Calculated properties

formula; symmetry; functional; result
monoclinic NaFe3(SO4)2(OH)6; C2; r²SCAN+U; "rms displacement of H along the a axis at 298 K 0.179 Å; rms displacement of H along the b axis at 298 K 0.143 Å; 298 K rms displacement ⟨u_c²⟩^(1/2) of hydrogen atoms 0.170 Å; rms displacement of S along the a axis at 298 K 0.072 Å; rms displacement of S along the b axis at 298 K 0.089 Å; 298 K rms displacement ⟨u_c²⟩^(1/2) of sulfur atoms 0.078 Å"
La6CrGe2S14; P1; r²SCAN; "rms displacement of La along the a axis at 298 K 0.093 Å; rms displacement of La along the b axis at 298 K 0.089 Å; 298 K rms displacement ⟨u_c²⟩^(1/2) of lanthanum atoms 0.088 Å; rms displacement of Cr along the a axis at 298 K 0.126 Å; rms displacement of Cr along the b axis at 298 K 0.086 Å; 298 K rms displacement ⟨u_c²⟩^(1/2) of chromium atoms 0.108 Å"
monoclinic GdLu3S6; P21/m; r²SCAN; "rms displacement of Gd along the a axis at 298 K 0.083 Å; rms displacement of Gd along the b axis at 298 K 0.077 Å; 298 K rms displacement ⟨u_c²⟩^(1/2) of gadolinium atoms 0.085 Å; rms displacement of Lu along the a axis at 298 K 0.088 Å; rms displacement of Lu along the b axis at 298 K 0.081 Å; 298 K rms displacement ⟨u_c²⟩^(1/2) of lutetium atoms 0.083 Å"
low clinoenstatite magnesium metasilicate; -; r²SCAN; "rms displacement of Mg along the a axis at 298 K 0.074 Å; rms displacement of Mg along the b axis at 298 K 0.075 Å; 298 K rms displacement ⟨u_c²⟩^(1/2) of magnesium atoms 0.069 Å; rms displacement of Si along the a axis at 298 K 0.056 Å; rms displacement of Si along the b axis at 298 K 0.062 Å; 298 K rms displacement ⟨u_c²⟩^(1/2) of silicon atoms 0.058 Å"
tetragonal CsCd4As3; P4/mmm; r²SCAN+rVV10; "298 K rms displacement ⟨u_c²⟩^(1/2) of cesium atoms 0.154 Å; 298 K rms displacement ⟨u_⊥c²⟩^(1/2) of cesium atoms 0.164 Å; 298 K rms displacement ⟨u_c²⟩^(1/2) of cadmium atoms 0.159 Å; 298 K rms displacement ⟨u_⊥c²⟩^(1/2) of cadmium atoms 0.122 Å; 298 K rms displacement ⟨u_c²⟩^(1/2) of arsenic atoms 0.123 Å; 298 K rms displacement ⟨u_⊥c²⟩^(1/2) of arsenic atoms 0.124 Å"
tetragonal CaCu4Al8; I4/mmm; r²SCAN; "298 K rms displacement ⟨u_c²⟩^(1/2) of calcium atoms 0.078 Å; 298 K rms displacement ⟨u_⊥c²⟩^(1/2) of calcium atoms 0.075 Å; 298 K rms displacement ⟨u_c²⟩^(1/2) of copper atoms 0.077 Å; 298 K rms displacement ⟨u_⊥c²⟩^(1/2) of copper atoms 0.088 Å; 298 K rms displacement ⟨u_c²⟩^(1/2) of aluminum atoms 0.086 Å; 298 K rms displacement ⟨u_⊥c²⟩^(1/2) of aluminum atoms 0.078 Å"
monoclinic Al2VCl8; C2/c; r²SCAN+U+rVV10; "rms displacement of Cl along the a axis at 298 K 0.163 Å; rms displacement of Cl along the b axis at 298 K 0.174 Å; 298 K rms displacement ⟨u_c²⟩^(1/2) of chlorine atoms 0.146 Å"
triclinic SrCuCr2O8; P-1; r²SCAN; "rms displacement of Cr along the a axis at 298 K 0.084 Å; rms displacement of Cr along the b axis at 298 K 0.080 Å; 298 K rms displacement ⟨u_c²⟩^(1/2) of chromium atoms 0.089 Å; rms displacement of O along the a axis at 298 K 0.111 Å; rms displacement of O along the b axis at 298 K 0.108 Å; 298 K rms displacement ⟨u_c²⟩^(1/2) of oxygen atoms 0.120 Å"
monoclinic lead orthophosphate; C2/c; r²SCAN; "rms displacement of Pb along the a axis at 298 K 0.119 Å; rms displacement of Pb along the b axis at 298 K 0.119 Å; 298 K rms displacement ⟨u_c²⟩^(1/2) of lead atoms 0.129 Å; rms displacement of P along the a axis at 298 K 0.112 Å; rms displacement of P along the b axis at 298 K 0.094 Å; 298 K rms displacement ⟨u_c²⟩^(1/2) of phosphorus atoms 0.092 Å"
monoclinic NiRuSe4; P21/c; r²SCAN; "rms displacement of Ni along the a axis at 298 K 0.080 Å; rms displacement of Ni along the b axis at 298 K 0.079 Å; 298 K rms displacement ⟨u_c²⟩^(1/2) of nickel atoms 0.080 Å; rms displacement of Ru along the a axis at 298 K 0.058 Å; rms displacement of Ru along the b axis at 298 K 0.056 Å; 298 K rms displacement ⟨u_c²⟩^(1/2) of ruthenium atoms 0.056 Å"
monoclinic SrBiCuOSe2; P21/m; r²SCAN; "rms displacement of Sr along the a axis at 298 K 0.101 Å; rms displacement of Sr along the b axis at 298 K 0.093 Å; 298 K rms displacement ⟨u_c²⟩^(1/2) of strontium atoms 0.109 Å; rms displacement of Bi along the a axis at 298 K 0.115 Å; rms displacement of Bi along the b axis at 298 K 0.101 Å; 298 K rms displacement ⟨u_c²⟩^(1/2) of bismuth atoms 0.109 Å"
monoclinic K2Sc2NpS6; C2/m; r²SCAN+rVV10; "rms displacement of K along the a axis at 298 K 0.145 Å; rms displacement of K along the b axis at 298 K 0.141 Å; 298 K rms displacement ⟨u_c²⟩^(1/2) of potassium atoms 0.114 Å; rms displacement of Sc along the a axis at 298 K 0.084 Å; rms displacement of Sc along the b axis at 298 K 0.085 Å; 298 K rms displacement ⟨u_c²⟩^(1/2) of scandium atoms 0.108 Å"
monoclinic SmCuS2; P21/c; r²SCAN; "rms displacement of S along the a axis at 298 K 0.086 Å; rms displacement of S along the b axis at 298 K 0.081 Å; 298 K rms displacement ⟨u_c²⟩^(1/2) of sulfur atoms 0.085 Å"
tetragonal Cu2HgSiSe4; I-42m; r²SCAN; "298 K rms displacement ⟨u_c²⟩^(1/2) of selenium atoms 0.106 Å; 298 K rms displacement ⟨u_⊥c²⟩^(1/2) of selenium atoms 0.102 Å"
orthorhombic BaGeOF4; Pbcm; r²SCAN; "rms displacement of Ba along the a axis at 298 K 0.099 Å; rms displacement of Ba along the b axis at 298 K 0.086 Å; 298 K rms displacement ⟨u_c²⟩^(1/2) of barium atoms 0.095 Å; rms displacement of Ge along the a axis at 298 K 0.084 Å; rms displacement of Ge along the b axis at 298 K 0.070 Å; 298 K rms displacement ⟨u_c²⟩^(1/2) of germanium atoms 0.073 Å"
rhombohedral La2CuRhO6; R-3; r²SCAN; "298 K rms displacement ⟨u_c²⟩^(1/2) of lanthanum atoms 0.083 Å; 298 K rms displacement ⟨u_⊥c²⟩^(1/2) of lanthanum atoms 0.076 Å; 298 K rms displacement ⟨u_c²⟩^(1/2) of copper atoms 0.065 Å; 298 K rms displacement ⟨u_⊥c²⟩^(1/2) of copper atoms 0.065 Å; 298 K rms displacement ⟨u_c²⟩^(1/2) of rhodium atoms 0.060 Å; 298 K rms displacement ⟨u_⊥c²⟩^(1/2) of rhodium atoms 0.059 Å"
orthorhombic manganese(II) tetraborate; Cmcm; r²SCAN+U; "rms displacement of Mn along the a axis at 298 K 0.067 Å; rms displacement of Mn along the b axis at 298 K 0.070 Å; 298 K rms displacement ⟨u_c²⟩^(1/2) of manganese atoms 0.063 Å; rms displacement of B along the a axis at 298 K 0.059 Å; rms displacement of B along the b axis at 298 K 0.058 Å; 298 K rms displacement ⟨u_c²⟩^(1/2) of boron atoms 0.058 Å"
hexagonal BFN; P63/mmc; r²SCAN+U; "298 K rms displacement ⟨u_c²⟩^(1/2) of barium atoms 0.082 Å; 298 K rms displacement ⟨u_⊥c²⟩^(1/2) of barium atoms 0.078 Å; 298 K rms displacement ⟨u_c²⟩^(1/2) of iron atoms 0.063 Å; 298 K rms displacement ⟨u_⊥c²⟩^(1/2) of iron atoms 0.072 Å; 298 K rms displacement ⟨u_c²⟩^(1/2) of niobium atoms 0.055 Å; 298 K rms displacement ⟨u_⊥c²⟩^(1/2) of niobium atoms 0.057 Å"
orthoferrite SmFeO3; Pnma; r²SCAN+U; "rms displacement of O along the a axis at 298 K 0.075 Å; rms displacement of O along the b axis at 298 K 0.077 Å; 298 K rms displacement ⟨u_c²⟩^(1/2) of oxygen atoms 0.076 Å"
CaMgGe2O6; C2/c; r²SCAN; "rms displacement of Ca along the a axis at 298 K 0.102 Å; rms displacement of Ca along the b axis at 298 K 0.073 Å; 298 K rms displacement ⟨u_c²⟩^(1/2) of calcium atoms 0.079 Å; rms displacement of Mg along the a axis at 298 K 0.106 Å; rms displacement of Mg along the b axis at 298 K 0.094 Å; 298 K rms displacement ⟨u_c²⟩^(1/2) of magnesium atoms 0.080 Å"
Ag2SnF7; C2/c; r²SCAN; "rms displacement of Ag along the a axis at 298 K 0.105 Å; rms displacement of Ag along the b axis at 298 K 0.095 Å; 298 K rms displacement ⟨u_c²⟩^(1/2) of silver atoms 0.155 Å; rms displacement of Sn along the a axis at 298 K 0.090 Å; rms displacement of Sn along the b axis at 298 K 0.091 Å; 298 K rms displacement ⟨u_c²⟩^(1/2) of tin atoms 0.113 Å"
orthorhombic LaNi2Al5; Immm; r²SCAN; "rms displacement of Al along the a axis at 298 K 0.079 Å; rms displacement of Al along the b axis at 298 K 0.076 Å; 298 K rms displacement ⟨u_c²⟩^(1/2) of aluminum atoms 0.087 Å"
Sc2GeO5; C2/c; r²SCAN; "rms displacement of Sc along the a axis at 298 K 0.064 Å; rms displacement of Sc along the b axis at 298 K 0.066 Å; 298 K rms displacement ⟨u_c²⟩^(1/2) of scandium atoms 0.065 Å; rms displacement of Ge along the a axis at 298 K 0.060 Å; rms displacement of Ge along the b axis at 298 K 0.062 Å; 298 K rms displacement ⟨u_c²⟩^(1/2) of germanium atoms 0.064 Å"
Ga-1212 (Sr2YCu2GaO7); -; r²SCAN; "rms displacement of Cu along the a axis at 298 K 0.093 Å; rms displacement of Cu along the b axis at 298 K 0.058 Å; 298 K rms displacement ⟨u_c²⟩^(1/2) of copper atoms 0.058 Å; rms displacement of Ga along the a axis at 298 K 0.066 Å; rms displacement of Ga along the b axis at 298 K 0.079 Å; 298 K rms displacement ⟨u_c²⟩^(1/2) of gallium atoms 0.077 Å"
trigonal InGeIrO6; P-31c; r²SCAN; "298 K rms displacement ⟨u_c²⟩^(1/2) of indium atoms 0.061 Å; 298 K rms displacement ⟨u_⊥c²⟩^(1/2) of indium atoms 0.063 Å; 298 K rms displacement ⟨u_c²⟩^(1/2) of germanium atoms 0.071 Å; 298 K rms displacement ⟨u_⊥c²⟩^(1/2) of germanium atoms 0.056 Å; 298 K rms displacement ⟨u_c²⟩^(1/2) of iridium atoms 0.057 Å; 298 K rms displacement ⟨u_⊥c²⟩^(1/2) of iridium atoms 0.049 Å"
NaOH·H2O; Pbca; r²SCAN+rVV10; "rms displacement of H along the a axis at 298 K 0.179 Å; rms displacement of H along the b axis at 298 K 0.167 Å; 298 K rms displacement ⟨u_c²⟩^(1/2) of hydrogen atoms 0.172 Å"
Dy2Co(SO4)2(TeO3)2; P-1; r²SCAN+U; "rms displacement of Te along the a axis at 298 K 0.078 Å; rms displacement of Te along the b axis at 298 K 0.085 Å; 298 K rms displacement ⟨u_c²⟩^(1/2) of tellurium atoms 0.083 Å; rms displacement of S along the a axis at 298 K 0.095 Å; rms displacement of S along the b axis at 298 K 0.079 Å; 298 K rms displacement ⟨u_c²⟩^(1/2) of sulfur atoms 0.080 Å"
monoclinic C4H6Mn2O6; P21/c; r²SCAN+U+rVV10; "rms displacement of Mn along the a axis at 298 K 0.119 Å; rms displacement of Mn along the b axis at 298 K 0.099 Å; 298 K rms displacement ⟨u_c²⟩^(1/2) of manganese atoms 0.102 Å; rms displacement of H along the a axis at 298 K 0.180 Å; rms displacement of H along the b axis at 298 K 0.248 Å; 298 K rms displacement ⟨u_c²⟩^(1/2) of hydrogen atoms 0.266 Å"
monoclinic SnGeS3; P21/c; r²SCAN+rVV10; "rms displacement of Sn along the a axis at 298 K 0.134 Å; rms displacement of Sn along the b axis at 298 K 0.167 Å; 298 K rms displacement ⟨u_c²⟩^(1/2) of tin atoms 0.140 Å; rms displacement of Ge along the a axis at 298 K 0.111 Å; rms displacement of Ge along the b axis at 298 K 0.120 Å; 298 K rms displacement ⟨u_c²⟩^(1/2) of germanium atoms 0.090 Å"
triclinic SrCuO2(O2); P-1; r²SCAN; "rms displacement of Sr along the a axis at 298 K 0.091 Å; rms displacement of Sr along the b axis at 298 K 0.093 Å; 298 K rms displacement ⟨u_c²⟩^(1/2) of strontium atoms 0.106 Å; rms displacement of Cu along the a axis at 298 K 0.095 Å; rms displacement of Cu along the b axis at 298 K 0.082 Å; 298 K rms displacement ⟨u_c²⟩^(1/2) of copper atoms 0.097 Å"
monoclinic zinc orthoarsenate; P21/c; r²SCAN; "rms displacement of Zn along the a axis at 298 K 0.090 Å; rms displacement of Zn along the b axis at 298 K 0.089 Å; 298 K rms displacement ⟨u_c²⟩^(1/2) of zinc atoms 0.109 Å; rms displacement of As along the a axis at 298 K 0.068 Å; rms displacement of As along the b axis at 298 K 0.075 Å; 298 K rms displacement ⟨u_c²⟩^(1/2) of arsenic atoms 0.078 Å"
monoclinic Ca2TeO5; C2/c; r²SCAN; "rms displacement of O along the a axis at 298 K 0.090 Å; rms displacement of O along the b axis at 298 K 0.081 Å; 298 K rms displacement ⟨u_c²⟩^(1/2) of oxygen atoms 0.085 Å"